{"formula": "Si dangling bond with N, N, O back bonds plus an extra OH, near the interface of Si₂N₂O and Si(001)", "case": "3.4 Å into the a-Si₂N₂O from interface 2", "xc": "HSE", "remark": "one site in one model; shallow levels aren't counted; a lower structure may be missing; the passivant also bonds to other atoms", "stable charge across the gap of Si [e]": 0.00}
{"formula": "V_O near an interface of HfO₂/SiO₂/Si(110)", "case": "interface 2 (first one between SiO₂ and HfO₂), 0.3 Å into a-SiO₂, site with bonds to 1 Hf and 1 Si", "xc": "HISS", "remark": "one site in one model; shallow levels aren't counted; includes a wider rearrangement of the stack", "stable charge across the gap of Si [e]": 2}
{"formula": "near-interface O vacancy in interface model 3 of SiO₂ on Si(001)", "case": "Si side of interface 1, d = 0.3 Å", "xc": "HSE", "remark": "one site in one model; shallow levels aren't counted", "stable charge across the gap of Si [e]": 0.00}